Calculated properties

hydroxylated α-Al2O3(0001) (15.3 bridging OH per nm²) with adsorbed CF3I, molecular adsorbate, areal density 0.73 nm⁻²
functional: r2SCAN+rVV10
E_def,surf: 0.04 eV
energy cost of distorting the adsorbate from its free geometry to its adsorbed geometry: 0.01 eV
interaction energy between the distorted adsorbate and distorted surface: -0.61 eV
adsorption energy contribution from nonlocal vdW correlation: -0.21 eV
ΔZPVE upon adsorption: 0.01 eV
top harmonic vibrational wavenumber of the adsorbate: 1135 1/cm

SF6 adsorbed on bare monoclinic HfO2(-111), coverage 0.76 per nm², intact
functional: r2SCAN+rVV10
E_def,surf: 0.02 eV
energy cost of distorting the adsorbate from its free geometry to its adsorbed geometry: 0.03 eV
interaction energy between the distorted adsorbate and distorted surface: -0.50 eV
adsorption energy contribution from nonlocal vdW correlation: -0.29 eV

GaEt3 adsorbed on α-cristobalite SiO2(101) with 4.9 single silanols per nm², molecular adsorbate, areal density 0.61 nm⁻²
functional: r2SCAN+rVV10
E_def,surf: 0.14 eV
energy cost of distorting the adsorbate from its free geometry to its adsorbed geometry: 0.12 eV
interaction energy between the distorted adsorbate and distorted surface: -1.26 eV
adsorption energy contribution from nonlocal vdW correlation: -0.43 eV

AlEt3 adsorbed on bare Si(100), with buckled dimers (p(2×2)), molecular adsorbate, areal density 0.85 nm⁻²
functional: r2SCAN+rVV10
remark: at best metastable, as a reacted form is lower in r2SCAN+rVV10
E_def,surf: 0.16 eV
energy cost of distorting the adsorbate from its free geometry to its adsorbed geometry: 0.58 eV
interaction energy between the distorted adsorbate and distorted surface: -2.21 eV
adsorption energy contribution from nonlocal vdW correlation: -0.51 eV

SiMe4 adsorbed on hydroxylated rutile SnO2(110), with 4.7 terminal OH and 4.7 bridging OH per nm², molecular adsorbate, areal density 0.78 nm⁻²
functional: r2SCAN+rVV10
E_def,surf: 0.02 eV
energy cost of distorting the adsorbate from its free geometry to its adsorbed geometry: 0.01 eV
interaction energy between the distorted adsorbate and distorted surface: -0.46 eV
adsorption energy contribution from nonlocal vdW correlation: -0.31 eV

ZrCp(NMe2)3 adsorbed on chlorinated rutile TiO2(110), with 2.6 terminal Cl and 2.6 bridging Cl per nm², molecular adsorbate, areal density 0.87 nm⁻²
functional: r2SCAN+rVV10
remark: the gap nearly closes, so it's sensitive to the cell and method
E_def,surf: 0.23 eV
energy cost of distorting the adsorbate from its free geometry to its adsorbed geometry: 0.15 eV
interaction energy between the distorted adsorbate and distorted surface: -1.72 eV
adsorption energy contribution from nonlocal vdW correlation: -0.82 eV